First-principles data

diamond cubic Si (Fd-3m), interstitial N by r²SCAN with HSE06 band edges (remark: a lower state may be missing) => zero phonon line (electron capture at charge +1) 0.64 eV
clean TiN(100), reaction Hf(MeCp)2Me(OMe) → C14H19HfO* + H* (by C-H scission, with the H going to the surface's N; Hf(MeCp)2Me(OMe) = methoxo(methyl)bis(methylcyclopentadienyl)hafnium), in-plane cell area 1.16 nm² by r²SCAN+rVV10 (remark: this method missed its lab check on barriers) => activation barrier (from the adsorbed state) 1.03 eV, transition-state energy (relative to the separated reactants) -0.38 eV
InGaZnO4 (amorphous, low density, 5.24 g/cm³), O atom (bonded to 2 In and 1 Zn; 3.55 Å from the defect) at interstitial H (charge -1; as a hydroxyl; nearest metals Ga at 2.5 Å, Zn at 2.5 Å, In at 2.7 Å, Zn at 3.0 Å and In at 3.1 Å) by HSE06 on r²SCAN geometries (remark: such values missed their lab check; a learned potential made the glass; it may ionize in a larger cell; metals trap two of the electrons, and in HSE06 such forms are almost never as stable as charge +1; includes a lasting rearrangement of the glass) => quadrupole coupling C_Q of ¹⁷O 6.10 MHz
5-atom Al nucleus on an Ir(111) substrate, most stable 3D or vertical isomer by r²SCAN+rVV10 => shortest Al-Al distance within the cluster 2.52 Å, shortest distance to a surface Ir atom 2.39 Å, net Hirshfeld spin moment on the cluster 0.0 μB, adhesion energy against the free cluster frozen in this shape (positive if bound) 14.32 eV
Pd at the Σ5 (210)[001] symmetric tilt grain boundary in fcc Cu, one solute atom per 0.86 nm² by PBEsol (remark: only its sign in r2SCAN was checked against measurements) => Rice-Wang change in the work of separation per solute atom (negative if embrittling) (solute left where the cleavage finds it) 0.36 eV
β-Si3N4(0001) with F and NH coverages of 6.0 and 6.0 nm⁻², etch step (*N)2(*NH)SiF + HF(g) + NH3(g) → (*N)2SiF2···*NH2 + NH3(g) (HF adding across the Si-N back bond (to *NH), with NH3 as the proton's relay), A_cell = 1.50 nm² by r²SCAN+rVV10 (remark: this method missed its lab check on barriers) => activation barrier (from the adsorbed state) 1.16 eV, transition-state energy (relative to the separated reactants) -0.13 eV, reverse barrier (from the adsorbed products) 0.24 eV, overall barrier (largest rise from any state to a later one, desorption included) 1.43 eV
the gas-phase protolysis NbBr5 + N2H4 → Nb(NH2NH)Br4 + HBr by ωB97X-D3(BJ) => Nb-N distance (new bond in the first product) 1.92 Å, Nb-N Mayer bond order (new bond in the first product) 1.52, Hirshfeld charge on the Nb in the first product 0.63 e, H-Br distance (new bond in the second product) 1.42 Å, H-Br Mayer bond order (new bond in the second product) 0.99
polar orthorhombic (space group No. 29) Hf0.5Zr0.5O2 with Y on 6.25% of cation sites, compensating V_O on 1.56% and uncompensated V_O on 3.12% of O sites, zero external stress, random alloy modelled by one Hf15Zr15Y2O61 SQS by r²SCAN+rVV10 (remark: not checked against measurements) => lattice constant a 5.260 Å, lattice constant b 5.053 Å, lattice constant c 5.077 Å
gaseous ZnMeF, name: fluoro(methyl)zinc by r²SCAN-D4//ωB97X-D3(BJ) (remark: not checked against measurements; the ion is at best metastable) => anion vertical detachment energy 0.99 eV
nitrided SiO2 on the (0001) and (000-1) faces of 4H-SiC, O atom (bonded to 3 Si at 1.82 to 1.86 Å; 4.2 Å from the defect's centre; 1.0 Å into the amorphous SiO2 from the interface at the Si face (0001) of 4H-SiC) at an O vacancy (charge +2; 3.0 Å into the amorphous SiO2 from the interface at the Si face (0001) of 4H-SiC) in a stack by PBEsol ΔSCF on HSE06 geometries (remark: atoms' shifts narrowly missed their lab check; one small model of the interface; not converged with the cell's size) => core-level O 1s binding-energy shift (relative to the same atom without the defect) 2.46 eV, initial-state part of the O 1s shift (relative to the same atom without the defect) 2.88 eV
(312) twin boundary in rutile SnO2 by r²SCAN (remark: not checked against measurements; a lower structure may exist; may depend on the cell's size) => grain boundary energy 1.971 J/m², excess volume per area 0.05 Å
elementary step HN(CH3)2* + * → CH3NHCH2* + H* on Ru(10-11) by rev-vdW-DF2 (remark: not checked against measurements) => reaction energy (each species adsorbed separately) -0.48 eV
the Os-rich antiphase boundary on (1 1 1) with displacement vector 1/2[1 -1 1] in CsCl-type OsAl by LAK + Landauer transport (remark: the same calculation in r2SCAN missed its lab check on pure metals' clean boundaries) => specific resistance 3.76 fΩ m², mean electron reflection probability 83.6 %, Landauer conductance per area 0.2223 ×10¹⁵ S/m²
F_Co in CoSi2(110) (top surface layer, Co/Si-terminated), F displaced from the lattice site after relaxation by rev-vdW-DF2 => height of F above the clean surface's top atoms 1.39 Å, displacement of F from the lattice site 2.38 Å, distance from F to the nearest Si 1.64 Å, Bader charge of F -0.86 e, largest displacement of a host atom 0.24 Å
dissociative electron ionisation of an isolated MoF2(OH) molecule into MoF(OH)⁺, atomic fluorine and 2 outgoing electrons by r²SCAN-D4//ωB97X-D3(BJ) (remark: not checked against measurements) => thermochemical threshold energy at 0 K 13.36 eV
single ruthenium adatom on suspended monolayer TaS2 (1H polytype) without defects, at the highest point of the minimum-energy path through the sheet by rev-vdW-DF2 => distance from the sheet's mid-plane 0.49 Å, Bader charge of Ru 0.08 e, Hirshfeld moment of Ru 0.00 μB, net spin moment 0 μB, shortest Ru-S distance 2.27 Å, shortest Ru-Ta distance 2.38 Å
gaseous WO2F2 by PBE0-D3(BJ) => W-O distance (centre to ligand) 1.687 Å, W-F distance (centre to ligand) 1.842 Å, intrinsic atomic orbital charge on the central W 2.09 e, Bader charge on the central W 3.02 e
C2H6 adsorbed on the amorphous HfO2 surface carrying 6.7 OH per square nanometre, molecularly adsorbed at 0.84 per nm² by rev-vdW-DF2//r²SCAN+rVV10 (remark: not checked against measurements; one small patch, and a learned potential made the glass) => adsorption energy (negative if bound) -0.38 eV
aqueous-phase [In(H3SiO4)(OH)(H2O)4]+, octahedral, singlet, ligand bound by 1 O, protonated at O ×3; ligand, in any protonation state: silicate by B3LYP-D4/C-PCM with no outer waters => bond length from In to the ligand's O 2.083 Å, bond length from In to hydroxide 2.049 Å, shortest bond length from In to water 2.273 Å, longest bond length from In to water 2.296 Å
one Ca atom on a free-standing 1H-TaS2 sheet with an isolated Ta vacancy by r²SCAN+rVV10 on rev-vdW-DF2 geometries (remark: not checked against measurements; a trap on the path costs more to leave; leaving the opening costs more; noisy, as this method makes the sheet falsely magnetic) => barrier to pass through the sheet from where it lands 0.48 eV
amorphous In-Ga-Zn oxide (In:Ga:Zn = 1:1:4), Zn atom (bonded to 5 O; 3.52 Å from the defect) at an O vacancy holding one H (charge +1; as H on metal; the missing O was bonded to 1 In, 1 Ga and 1 Zn; nearest metals In at 1.8 Å, Zn at 2.5 Å, Ga at 2.6 Å, In at 3.2 Å and Zn at 3.4 Å) by HSE06 on r²SCAN geometries (remark: such values missed their lab check; a learned potential made the glass; the sign means little, as η is near 1) => quadrupole coupling C_Q of ⁶⁷Zn 23.0 MHz
GaN, vacancy-Li pair (V_{N}–Li_{Ga}), overall spin moment 1 μB when the defect charge is 0, 0 μB when it is -1, metastable arrangement when it is -1 by r²SCAN + one-dimensional multiphonon theory with HSE06 coupling (remark: one charge is never the lowest (negative U); from an extrapolated curve; near or past the s-wave limit, so it only shows fast capture; such values missed their lab check badly, and real capture can be far faster) => direct multiphonon capture cross-section at 300 K (hole capture at charge -1) 7.6e-14 cm²
Ge(100)-(2×1) with two H per dimer, one on each dimer atom, reaction Ge-H* + SiMe3(NMe2) → Ge-NMe2* + SiHMe3 (SiMe3(NMe2) = (dimethylamino)trimethylsilane), in-plane cell area 1.28 nm² by optB88-vdW//r²SCAN+rVV10 (remark: r2SCAN+rVV10 missed its lab check on barriers) => activation barrier (from the adsorbed state) 1.50 eV, transition-state energy (relative to the separated reactants) 0.89 eV
4H-SiC (P63mc), Cl on C's site next to interstitial O, 4H polytype, charge 0, spin 1/2, on the quasi-cubic site of C, about Cs symmetry, nucleus: Cl with 2 Si at 2.10 to 2.21 Å and 1 O at 2.29 Å, part of the defect, 2.21 Å from the atom with the most spin by HSE06 (remark: the isotropic part lacks core polarization; in a test radical the isotropic part was over 25% off the all-electron value) => isotropic ³⁵Cl hyperfine coupling a 78.9 MHz, axial ³⁵Cl hyperfine coupling b (A∥ = a + 2b) 0.59 MHz
Zr4Al3 (P6/mmm), C in an interstitial position (C_{i}) by r²SCAN + defect scattering theory (remark: not checked against measurements) => residual resistivity in the dilute limit (averaged over directions) 46.9 μΩ cm per at.%, residual resistivity in the dilute limit (along a) 60.2 μΩ cm per at.%, residual resistivity in the dilute limit (along c) 20.2 μΩ cm per at.%
reaction Al(Me-amd)Cl2* → Al(Me-amd)Cl* + Cl* on Al-terminated θ-CuAl2(001), Me-amd: N,N'-dimethylacetamidinate by optB88-vdW//rev-vdW-DF2 (remark: the same calculation in rev-vdW-DF2 missed its lab check) => activation barrier from the adsorbed reactant 0.43 eV, energy of the transition state relative to the gas-phase reactant -1.60 eV
gas-phase dissociation GaH2Me → GaHMe + H by CCSD(T)//ωB97X-D3(BJ) (remark: not checked against measurements) => bond dissociation energy at 0 K 3.45 eV
oxygen interstitial near the heterointerface of an amorphous Al2O3 film on amorphous InGa3Zn2O8, 0.9 Å into the amorphous InGa3Zn2O8 from interface 2, bonded to 1 Al + 1 Ga + 1 O at charge +2, bonded to 1 Ga + 1 In + 1 Zn at charge -2 by HSE06 (remark: one site in one model) => net spin moment (charge state +2) 0.00 μB, length of the O atom's shortest bond, to O (charge state +2) 1.47 Å, intrinsic atomic orbital (IAO) charge of the O atom (charge state +2) -0.45 e
elementary step CO2* + * → CO* + O* on W(110) by RPBE//rev-vdW-DF2 => activation barrier from the adsorbed reactant 0.16 eV, energy of the transition state relative to the gas-phase reactant -0.55 eV
bixbyite Y2O3, Ir replacing Y (Ir_{Y}), at the 8a Wyckoff position with 6 O nearest neighbours, average distance 2.28 Å by DD-RSH-CAM => zero phonon line (electron capture at charge +1) 3.64 eV, relaxation energy (electron capture at charge +1) 1.06 eV, mean phonon energy (electron capture at charge +1) 72 meV, lower bound on the Huang Rhys factor (electron capture at charge +1) 14.8, classical barrier to nonradiative capture (electron capture at charge +1) 1.57 eV, emission peak if radiative (electron capture at charge +1) 2.58 eV
Co_Pd substitutional impurity in unsupported 2D penta-PdSe2 by rev-vdW-DF2 (remark: a lower bound, as the guest's own compounds aren't counted; not checked against measurements) => formation energy when neutral (Se-rich, with Co from hcp Co) 0.45 eV, formation energy when neutral (Pd-rich, with Co from hcp Co) 0.83 eV
the reaction Al(C2H5)2* → Al(C2H5)* + C2H5* on Al/Ni-terminated NiAl(110) by harmonic transition-state theory on optB88-vdW//rev-vdW-DF2 (remark: the same calculation in rev-vdW-DF2 missed its lab check on barriers; the saddle has no imaginary mode on a rigid slab) => log10 of the forward rate constant in s⁻¹ (200 °C) 6.6, log10 of the forward rate constant in s⁻¹ (300 °C) 7.4, log10 of the forward rate constant in s⁻¹ (400 °C) 8.0, log10 of the backward rate constant in s⁻¹ (300 °C, per site at unit coverages) 10.4